DFT results

B2NP in Cmm2, at 1.5 GPa
functional: PBE+D3(BJ)
average volume per atom: 12 Å³ per atom

LiBiS3 in R-3c
functional: PBEsol
lowest zone-centre optic mode frequency (negative when imaginary): -110.2 cm⁻¹

MnCoPt6 in Pmm2
functional: MACE-MPA-0 (machine-learned potential)
isotropic shear modulus μ (Hill approximation): 60.22 GPa
VRH Young's modulus: 165.0 GPa

Ba2LaCu3O7 in Pmmm, biaxially strained by +2% in the (001) plane
functional: PET-MAD-S 1.6 (machine-learned potential)
average volume per atom: 14 Å³ per atom